Simulation summary

Q: What does PBEsol give for CdBaSbF [P4/nmm]?
A: The calculated smallest direct gap is 0.225 eV.

Task: estimate the PET-MAD-S 1.6 (machine-learned potential) result for W2VGe2Si4 [Fmmm].
Answer: formation energy -0.2 eV/atom

Q: What does r2SCAN give for a neutral vacant Si site (Va_Si) (site 4 of 5) in ordered Ge0.375Si0.625 [P3m1] (32-atom simulation cell)?
A: The calculated gap between filled and empty levels is 0.000 eV.

Task: estimate the PBE0 result for Al6As3PSb2 [C2].
Answer: calculated band gap 2.4 eV

Task: estimate the HSE06 result for a (001) film of Al2Si2O7 (about 9 Å thick (on the ordered crystal's own axes), with In for the outermost Al).
Answer: ionization energy 6.0 eV

Q: What does PBEsol give for a (100) slab of tetragonal HfO2 (19.7 Å thick film) (remark: doubtful: it includes the strain energy of another functional's geometry)?
A: The surface energy is 1.3 J/m2.

Task: estimate the r2SCAN result for In2NP [R3m].
Answer: lattice constant a 3.841 Å and lattice constant c 19.16 Å

Task: estimate the r2SCAN result for Al2InScN4 [Pm].
Answer: energy of mixing from InAlN2 and ScAlN2 in the Pmn21 structure 10.70 meV/atom

In experiments on AlSb (zincblende, F-43m), the electron affinity is 3.64 eV (298 K).
Task: estimate the AM05 result for the (10-10) surface of wurtzite AlSb [P63mc] (3.8 Å film).
Answer: electron affinity 3.1 eV

Q: What does revPBE give for CuNaAs [P63/mmc] (remark: doubtful)?
A: The density of states within about 0.4 eV of the Fermi level is 0.496 states/eV per atom.

Task: estimate the PBE+D3(BJ) result for ordered NiSe0.5Te0.5 [R3m].
Answer: lattice constant a 3.724 Å, lattice constant c 18.62 Å, density 7.219 g/cm³, mean distance to the nearest neighbour 2.364 Å and mean spacing of the layers 6.205 Å

Task: estimate the PET-OMat-S (machine-learned potential) result for Zr3CN [R3c].
Answer: bulk modulus 176 GPa